First-principles data

Si dangling bond (backed by two Si and one Ge) with added SH near the interface of HfO2/SiO2 on Si0.75Ge0.25(001) strained to Si, 0.5 Å deep in Si0.75Ge0.25, from interface 1 at its top (001) face bordering SiO2; r²SCAN (remark: one site in one model; the site was built around H, so may be tight; a lower structure may be missing; its depth differs with its charge; not checked against measurements); passivation reaction energy (negative if exothermic) exchanging atoms with orthorhombic S8 and H2 molecules (Fermi level at mid-gap of Si0.75Ge0.25) -1.84 eV; passivation reaction energy (negative if exothermic) from H2S, releasing 1/2 H2 (Fermi level at mid-gap of Si0.75Ge0.25) -1.56 eV
amorphous oxide of Ga and Zn in the atomic ratio 5:1, O atom (bonded to 3 Ga; 3.64 Å from the defect) at interstitial H (charge -1; as a hydroxyl; nearest metals Ga at 2.4 Å, Ga at 2.5 Å, Ga at 2.6 Å, Ga at 3.1 Å and Ga at 3.2 Å); r²SCAN (remark: such values missed their lab check; a learned potential made the glass; metals trap two of the electrons; includes a lasting rearrangement of the glass); quadrupole coupling C_Q of ¹⁷O 7.05 MHz; field-gradient asymmetry η 0.18
amorphous In-Ga-Zn oxide (In:Ga:Zn = 3:1:2), O atom (bonded to 4 In; 2.61 Å from the defect) at an O vacancy with one H 2.3 Å away (charge -1; as H on metal; the missing O was bonded to 3 In and 1 Ga; the metals nearest to the vacant site are Ga at 1.8 Å, In at 2.1 Å, In at 2.3 Å, In at 2.7 Å and Zn at 3.0 Å); LAK on r2SCAN geometries (remark: such values missed their lab check; a learned potential made the glass; the structure isn't a minimum in HSE06; it may ionize in a larger cell; metals trap two of the electrons, and in HSE06 such forms are almost never as stable as charge +1); quadrupole coupling C_Q of ¹⁷O 1.33 MHz
(001)-oriented polar orthorhombic Hf0.5Zr0.5O2 (space group Pca2_1) between short-circuited (110)-oriented molybdenum electrodes, 8 cation planes thick, ordered alloy, bcc Mo strained to fit the film, single domain, polarization counted from cubic fluorite, with Ge in place of all the outermost cations at its top interface, polarized away from the top interface, at the interface that the polarization points toward; r2SCAN+rVV10 (remark: not checked against measurements; an interface reacted; the film became distorted at an interface; the film reconstructed here); areal density of contacts from the film's O to the electrode's Mo 11.4 per nm²; shortest length of contacts from the film's O to the electrode's Mo 2.10 Å; mean length of contacts from the film's O to the electrode's Mo 2.17 Å; areal density of contacts from the film's Hf to the electrode's Mo 13.9 per nm²; shortest length of contacts from the film's Hf to the electrode's Mo 2.81 Å; mean length of contacts from the film's Hf to the electrode's Mo 3.32 Å